AuTaTe5 (Cmcm), (041) surface, ending in Te (out of TaTe) over Te, Te, Te, Ta (out of TaTe) and AuTe2 | r2SCAN+rVV10 | work function: 4.6 eV
Sc₄SbS₃ (101̄1) (P6₃/mmc, no. 194), outermost layer Sb (out of ScSb), subsurface Sc (out of ScSb), Sc, Sc, S, S, ScS, ScSb, S, Sc (out of ScSb) and Sc | r²SCAN | work function: 3.4 eV
ZrBi (Cmcm), (021) surface, ending in Bi over Zr and Zr | r²SCAN | work function: 4.0 eV
FeTaB (112̄1) (P6̄2m, no. 189), outermost layer FeB, subsurface Ta | r²SCAN | work function: 4.5 eV
fluorite-type Sn₂Pt (111), outermost layer Sn, subsurface Pt | r²SCAN | work function: 4.3 eV
IrNiO₄ (110) (I4₁md, no. 109), outermost layer 2 O, subsurface NiIr | r²SCAN | work function: 6.5 eV
ZnIrCoNb (111) (F4̄3m, no. 216), outermost layer Zn, subsurface Ir | r²SCAN | work function: 4.8 eV
D0a Cu₃Ti (001), outermost layer 2 Cu, subsurface Cu | r²SCAN | work function: 4.4 eV
Rh₃Hf₂Ca (100) (P4/mmm, no. 123), outermost layer CaHf₂, subsurface 3 Rh | r²SCAN | work function: 3.6 eV
MnGaAl (P42/mmc), (001) surface, ending in Mn over GaAl | r²SCAN | work function: 4.0 eV
TiTe5 (Cmcm), (041) surface, ending in Te over Te, half a plane of Ti, Te, 2 Te, Te and 2 Te | r2SCAN+rVV10 | work function: 4.7 eV
W₃U₂Si₄ (001) (P2₁/c, no. 14), outermost layer W, subsurface U | r²SCAN | work function: 3.5 eV